First-principles data

Compound, Space group, Method, Remark, Formation energy referenced to the C2/m phases of Mo6C5 and Ta6C5 [meV atom⁻¹]
Ta4Mo2C5, "C2, monoclinic", HSE06 hybrid DFT, doubtful: it includes the strain energy of another functional's geometry, -16.68